DFT results

Formula & Theory & Remark & Forward activation barrier from the adsorbed reactant [eV] \\
\hline
splitting of chemisorbed CHCHNH2 into adsorbed CHCHNH and a hydrogen adatom on Al-terminated NiAl(100) & rev-vdW-DF2 & this method missed its lab check & 1.20 \\